{"compound": "BaNaSbS3", "space_group": "No. 14", "method": "r2SCAN+rVV10", "energy separation ΔE to the next valence band [eV]": 0.04}
{"compound": "PaRbCs2Se4", "space_group": "No. 10", "method": "r2SCAN+rVV10", "energy separation ΔE to the next valence band [eV]": 0.29}
{"compound": "ZnHg2BaF8", "space_group": "No. 10", "method": "r²SCAN", "energy separation ΔE to the next valence band [eV]": 0.20}
{"compound": "Ba2H3F", "space_group": "Pmc21", "method": "r²SCAN", "energy separation ΔE to the next valence band [eV]": 0.00}
{"compound": "PaAcSr2As4", "space_group": "No. 10", "method": "r2SCAN+rVV10", "energy separation ΔE to the next valence band [eV]": 0.23}
{"compound": "SnCsIO6", "space_group": "No. 149", "method": "r²SCAN", "energy separation ΔE to the next valence band [eV]": 0.01}
{"compound": "SrAgSF", "space_group": "P4/nmm", "method": "r²SCAN", "energy separation ΔE to the next valence band [eV]": 0.00}
{"compound": "NaBaP3O9·3H2O", "space_group": "No. 2", "method": "r²SCAN", "energy separation ΔE to the next valence band [eV]": 0.01}
{"compound": "BiAu2K4As", "space_group": "No. 38", "method": "r2SCAN+rVV10", "energy separation ΔE to the next valence band [eV]": 0.55}
{"compound": "Rb2KHfOF5", "space_group": "I4mm", "method": "r²SCAN", "energy separation ΔE to the next valence band [eV]": 0.00}
{"compound": "TaNaS6", "space_group": "No. 9", "method": "r²SCAN", "energy separation ΔE to the next valence band [eV]": 0.05}
{"compound": "YSF", "space_group": "No. 166", "method": "r²SCAN", "energy separation ΔE to the next valence band [eV]": 0.00}
{"compound": "RbS2AtO8", "space_group": "No. 12", "method": "r²SCAN", "energy separation ΔE to the next valence band [eV]": 0.43}
{"compound": "AuLaBaSe3", "space_group": "No. 63", "method": "r2SCAN+rVV10", "energy separation ΔE to the next valence band [eV]": 0.05}
{"compound": "Tl2ZnSiTe4", "space_group": "I-42m", "method": "r2SCAN+rVV10", "energy separation ΔE to the next valence band [eV]": 0.34}
{"compound": "ordered Cs0.75K0.25Te", "space_group": "No. 71", "method": "r2SCAN+rVV10", "energy separation ΔE to the next valence band [eV]": 0.02}
{"compound": "Nb3AgO8", "space_group": "No. 14", "method": "r²SCAN", "energy separation ΔE to the next valence band [eV]": 0.00}
{"compound": "C7H16N8O4S2", "space_group": "No. 5", "method": "r2SCAN+rVV10", "energy separation ΔE to the next valence band [eV]": 0.00}
{"compound": "C9H14F5PSe", "space_group": "No. 2", "method": "r2SCAN+rVV10", "energy separation ΔE to the next valence band [eV]": 0.04}
{"compound": "β-MgCl2", "space_group": "No. 164", "method": "r2SCAN+rVV10", "energy separation ΔE to the next valence band [eV]": 0.22}
{"compound": "C2H8FN4O4P", "space_group": "Cc", "method": "r2SCAN+rVV10", "energy separation ΔE to the next valence band [eV]": 0.00}
{"compound": "Li2Te2O5", "space_group": "No. 56", "method": "r²SCAN", "energy separation ΔE to the next valence band [eV]": 0.00}
{"compound": "Zn4KSbO7", "space_group": "No. 186", "method": "r²SCAN", "energy separation ΔE to the next valence band [eV]": 0.00}
{"compound": "Ca2O5S", "space_group": "No. 12", "method": "r²SCAN", "energy separation ΔE to the next valence band [eV]": 0.77}